DFT results

oxygen vacancy in amorphous In–Ga–O (In:Ga = 1:5) was studied in HSE06 (remark: a learned potential made the glass; not checked against measurements), where its spread (σ) between samples of the long-range migration energy barrier from the most stable site, charge +2 equals 0.23 eV.
Within r²SCAN + Boltzmann transport (3- and 4-phonon and isotope scattering), wurtzite aluminum nitride (RTA, 300 K) is found to have a mean free path below which phonons carry 10% of the heat of 46 nm, a mean free path below which phonons carry 50% of the heat of 290 nm and a mean free path below which phonons carry 90% of the heat of 4600 nm.